## LiGaO2 (lithium gallate) (#122), (111) surface
r2SCAN+rVV10 results
surface energy: 1.70 J/m²

## Mn2Pt2Al (I4/mmm), (103) surface
DFT-r2SCAN results
surface energy: 1.65 J/m²

## Ga5Mn8Li3 (#221)
DFT-r2SCAN results
energy of formation: -0.17 eV per atom

## CoSiTe4 (#4)
r2SCAN+rVV10 results
density: 6.73 g/cm³
energy above competing phases: 81 meV/atom
cohesive energy: 3.39 eV/atom
states at Fermi level: 0.45 per eV per atom

## BaS3O9 (Imm2)
DFT-HSE06 results
energy of formation: -1.68 eV per atom

## kesterite copper zinc silicon sulfide
AFQMC on cohesion (against r2SCAN) results
correction by AFQMC to the cohesive energy: 0.02 eV per atom

## Pb2S (#129)
PET-MAD, harmonic, on a structure that the potential relaxed and DFT didn't results
lowest optical phonon at Γ (negative if imaginary) by a learned potential: -1 cm⁻¹
highest phonon at Γ without the LO shift by a learned potential: 236 cm⁻¹
lowest phonon among the waves that double the cell (negative if imaginary) by a learned potential: -23 cm⁻¹
most imaginary phonon (negative, or 0 if there is none) by a learned potential: -23 cm⁻¹
top of the phonon spectrum by a learned potential: 236 cm⁻¹

## BeLi2C3 (#51)
DFT-HSE06 results
computed band gap: 0.00 eV

## Co4Mn2GeAs (#123)
DFT-r2SCAN results
energy of formation: -0.24 eV per atom

## Ta3B (#164)
DFT-r2SCAN results
volume: 15.6 Å³ per atom

## Ag2ZnRuO4 (C2/m)
DFT-r2SCAN results
largest atomic moment: 1.14 μB
magnetisation: 0.00 T
lead of parallel spins over the best other order: -5 meV per magnetic atom

## CaSiN2 (calcium silicon nitride) (#64), (010) surface
DFT-r2SCAN results
surface energy: 0.78 J/m²